Calculated properties

gaseous Sb(tBu)Cl2, name: (tert-butyl)dichloroantimony by binary-encounter-Bethe (BEB) theory on G0W0 levels//ωB97X-D3(BJ) (remark: not checked against measurements) → ⟨σ_ion v⟩ for Maxwellian electrons at kT_e = 2 eV 5.7e-16 m³/s, ⟨σ_ion v⟩ for Maxwellian electrons at kT_e = 3 eV 4.8e-15 m³/s, ⟨σ_ion v⟩ for Maxwellian electrons at kT_e = 5 eV 3.2e-14 m³/s, ⟨σ_ion v⟩ for Maxwellian electrons at kT_e = 10 eV 1.7e-13 m³/s
gaseous MoCpBr, name: bromo(cyclopentadienyl)molybdenum by binary-encounter-Bethe (BEB) theory on G0W0 levels//ωB97X-D3(BJ) (remark: not checked against measurements) → ⟨σ_ion v⟩ for Maxwellian electrons at kT_e = 2 eV 1.8e-15 m³/s, ⟨σ_ion v⟩ for Maxwellian electrons at kT_e = 3 eV 9.7e-15 m³/s, ⟨σ_ion v⟩ for Maxwellian electrons at kT_e = 5 eV 4.7e-14 m³/s, ⟨σ_ion v⟩ for Maxwellian electrons at kT_e = 10 eV 1.9e-13 m³/s